Calculated properties

mBEEF run on HfZrTi2Si4 (Pm, No. 6) finished: DOS within ~0.2 eV of E_F = 0.253 states/eV per atom
DFT-PBEsol run on La3YO (Pm-3m, No. 221) finished: ω_max(Γ) of the simulation cell = 291.5 cm^-1, formation energy referenced to the Pm-3m phases of La4O and Y4O = -18.11 meV per atom, Poisson's ratio (Voigt–Reuss–Hill average) = 0.259, aggregate compressional wave velocity V_P = 3.929 km/s, polycrystalline shear wave velocity = 2.240 km/s, Debye temperature Θ_D from the average sound velocity = 248.8 K
DFT (LDA) run on stannous selenide (P3m1, No. 156), keeping the GeSe lattice (remark: doubtful: it relaxed to a cell whose proportions differ from the given one's by over 8%; without LO-TO splitting) finished: maximum zone-center phonon frequency (no LO-TO splitting) = 130 cm^-1
DFT-HSE06 run on WNb6Pd (I4/mmm, No. 139) finished: DOS within ~0.2 eV of E_F = 0.553 states/eV per atom, polycrystalline shear modulus in the Voigt-Reuss-Hill approximation = 67.89 GPa, VRH Young's modulus = 183.5 GPa, C11 = 306.0 GPa, C12 = 167.6 GPa, C13 = 155.5 GPa
DFT-PBEsol run on RbAlTe2 (I4/mcm, No. 140) finished: cell volume per atom = 33.0 Å^3/atom
r2SCAN+rVV10 run on BN (Fmm2) finished: ρ = 2.312 g/cm³, average nearest-neighbor distance = 1.443 Å, lattice constant a = 2.502 Å, c-axis length = 4.327 Å, minimum distance from B to any other atom = 1.443 Å; vs experimental value: BN (cubic (β), F-43m): density = 3480 kg/m³
r2SCAN+D3(BJ) run on indium monobismuthide (P4/nmm, No. 129) (remark: without LO-TO splitting) finished: maximum zone-center phonon frequency (no LO-TO splitting) = 137 cm^-1
SevenNet-l3i5 (machine-learned potential) run on TaV3N4 (Cmm2, No. 35) finished: E_f = -1.10 eV atom⁻¹
DFT-HSE06 run on Fe3GaZn2 (P6/mmm) (remark: not the ground state) finished: calculated E_g = 0.00 eV
SevenNet-0 (machine-learned potential) run on Mn3Al (Fm-3m, No. 225) (remark: not the ground state) finished: cell volume per atom = 11.7 Å^3/atom
DFT-PBEsol run on Heusler TiCo2Al, +1.2% biaxial strain parallel to (001) finished: cell volume per atom = 12.1 Å^3/atom
DFT-r2SCAN run on KAlGe (P-6m2, No. 187) finished: lattice constant a = 4.260 Å, c-axis length = 5.511 Å, ρ = 2.660 g/cm³, average nearest-neighbor distance = 2.871 Å